Simulation summary

Formula  Space group  Method  Result
PbCuCmSe3  Cmcm  r2SCAN+rVV10  E_form -1.12 eV/atom
PtTi2Te6  P-31m  r2SCAN+rVV10  E_form -0.62 eV/atom
Mg3Ga2  P4/mbm  r2SCAN  Im ε_inter at ħω = 0.5 eV 71; Im ε_inter at ħω = 0.75 eV 39; Im ε_inter at ħω = 1 eV 25; Im ε_inter at ħω = 1.25 eV 48; Im ε_inter at ħω = 1.5 eV 43; Im ε_inter at ħω = 2 eV 24
Ca2O(OH)2  P-3m1  r2SCAN+rVV10 shifted to the HSE06 gap  ordinary index no at 589 nm (E ⊥ c) 1.68; refractive index nc at 589 nm 1.67